Computed values

TiTa2NiSi4 [Pmm2] | PBEsol | bulk modulus B: 164 GPa
Mn3PtPdNi7 [Pmmm], at p = 6 GPa | SOGGA | cell volume per atom: 11.2 A^3/atom
Cd2Sn2S3Se [R-3m] | r²SCAN (remark: doubtful: the gap is so narrow that the bands may be inverted) | directionally averaged hole effective mass (harmonic mean): 0.401 m_0
YZr2Co2 [I4/mmm] | MACE-MPA-0 (machine-learned potential) | ΔH_f: -0.22 eV/atom
LaBi2O4Cl [P4/mmm] | r²SCAN | cell volume per atom: 17.9 A^3/atom
TiMnCrO6 [P312], +1.2% shear strain between [0001] and [1-100] | r²SCAN (remark: not the ground state) | largest single-site spin moment (m_max): 2.783 μB
Fe6GaSi [P-6m2] | SevenNet-l3i5 (machine-learned potential) | cell volume per atom: 11.6 A^3/atom
V5Se4 [I4/m] | PBEsol | cell volume per atom: 15.3 A^3/atom
Ru4Cu5Al3 [P3m1] | r²SCAN+rVV10 (remark: doubtful: it includes the strain energy of another functional's geometry) | ΔH_f: -0.12 eV/atom
OsAsP [P2/m] | HSE06 | calculated density: 10.47 g/cm3 | mean nearest-neighbor separation: 2.370 Å | lattice parameter a: 5.245 Å | unit-cell edge length b: 2.964 Å | cell length c: 6.048 Å | conventional unit cell angle β: 91.78 °
PbMnC2O6 [R-3m] | PBEsol | cell volume per atom: 12.0 A^3/atom
Sn2Ge2Si3 [R3m], +1.6% biaxial strain in the (0001) plane, other dimensions held | r²SCAN | E_strained − E_unstrained: 6.293 meV/atom | mean biaxial stress (tension positive): 2.560 GPa